DFT results

CaCuAs (P63/mmc) by r²SCAN => bulk modulus 71 GPa
rhombohedral strontium uranate by PBE => net moment 0.00 μB per atom
beta-lithium ditellurite by HSE06 => calculated band gap 4.21 eV
Li2MnVO4 (Imma) by r2SCAN+U => net moment 0.00 μB per atom
aluminum telluride (Cc) by HSE06 => calculated least direct gap 2.25 eV, calculated band gap with spin-orbit coupling 1.98 eV [lab value: Al2Te3 (phase not stated): band gap 2.4 eV; Al2Te3 (wurtzite, P63mc): optical gap 2.2 eV (300 K)]
K2ZnO2 (Ibam) by r²SCAN => density 3.49 g/cm³, energy above competing phases -18 meV/atom, cohesive energy 3.25 eV/atom [lab value: density 3.36 g/cm³ (single crystal, directly measured, not X-ray)]
EuF2 (Fm-3m) by PBE => largest atomic moment 6.75 μB, magnetisation 1.61 T, size of the spin polarisation at Fermi level 96 %, lead of parallel spins over the best other order 0.9 meV per magnetic atom
LiSr2AlSi2 (Pnma) by r²SCAN => energy of formation -0.43 eV per atom
SrAgBi (P63/mmc) by r²SCAN => density 7.40 g/cm³, energy above competing phases -41 meV/atom, cohesive energy 3.04 eV/atom, states at Fermi level 0.01 per eV per atom
SrCa4O5 (R-3m) by r²SCAN => net moment 0.00 μB per atom
Eu2AlTaO6 (R-3) by PBE => largest atomic moment 6.66 μB, magnetisation 1.36 T, lead of parallel spins over the best other order 1 meV per magnetic atom
AgCuB2Se4 (I-4) by HSE06 => calculated least direct gap 2.65 eV
Ir3Pt2B3 (P3m1) by r²SCAN => bulk modulus 274 GPa
MgS2O7 (Imm2) by HSE06 => net moment 0.00 μB per atom
KNaCaSn (F-43m) by HSE06 => calculated band gap 1.10 eV
Hg3SnSe2F6 (P-3m1) by r2SCAN+rVV10 => volume 19.8 Å³ per atom